DFT results

Calculations on a C atom (in a molecule with no bond to the surface; bonded to 3 H and C; 1.4 Å below the adsorbate-free surface's top heavy atom) of intact adsorbed acetylacetone (enol) on α-cristobalite SiO2(101) with 2.4 OSiMe3 and 2.4 OH per nm² (coverage 0.61 per nm²) with r2SCAN on r2SCAN+rVV10 geometries (remark: one of several forms of this termination; at best metastable, as a reacted form is lower) yield a Bader charge on C in the ground state of 0.00 e, a Bader charge of C with the core hole (hole charge included) of -1.15 e and a change in adsorbate Bader electron population from the ground state to the core-hole state (overestimates electron transfer) of 0.07.